First-principles data

compound, system, functional, remark, result
aqueous Si-N scission of Si(NH₂)F₂-NHSiH₃ (SiN cluster model) by 2 HF, "microsolvated by 3 additional H2O, c(preassociated etchant) = 1 mol/L, associative path", ωB97M-V/C-PCM//B3LYP-D4, "this method missed its lab check; the change with temperature is unreliable; probably overstates the barrier, as another protonated group would leave first; rough, as its top isn't a saddle; ωB97M-V's Si-N barriers are far below those from measured etch rates", "log10 of the Eyring rate per bond in s⁻¹ (80 °C, 1 mol/L of preassociated etchant) 5.7"
In–As bond cleavage in In(OH)₂(H₂O)-AsH₂ (a cluster model of InAs) by OH⁻ in aqueous solution, "hydrolysis route, +1 explicit H2O, 1 M etchant", r2SCAN-D4/SMD//B3LYP-D4, "this method missed its lab check; the change with temperature is unreliable; the metal has fewer neighbors than in many solids, so may react far more easily than its film; the metal may hold too few waters; with so few waters the barrier may be far off; ωB97M-V's barriers on metals are below measured ones", "log10 of the Eyring rate per bond in s⁻¹ (80 °C, 1 mol/L of etchant) -2.5"
the aqueous cleavage of the Si-O bond of SiF-O at a bridgehead of the cage Si(OSiH2O)3SiH (a cluster model of SiO2) by H3PO4, "3 further explicit waters, etchant at 1 mol/L, associative path", ωB97M-V/C-PCM//B3LYP-D4, this method missed its lab check; the change with temperature is unreliable, "log10 of the Eyring rate per bond in s⁻¹ (80 °C, 1 mol/L of etchant) 0.9; log10 of the Eyring rate per bond in s⁻¹ (160 °C, 1 mol/L of etchant) 1.0"
aqueous reaction of H₃PO₄ plus H₃O⁺ with B(OH)F-OSi(OH)₃ (a cluster representing borosilicate glass) that breaks the B-O bond, "microsolvated by 3 additional H2O, c(preassociated etchant) = 1 mol/L, associative path", PBE0-D3(BJ)/SMD//B3LYP-D4, this method missed its lab check; the change with temperature is unreliable, "log10 of the Eyring rate per bond in s⁻¹ (80 °C, 1 mol/L of preassociated etchant) 3.4; log10 of the Eyring rate per bond in s⁻¹ (160 °C, 1 mol/L of preassociated etchant) 3.3"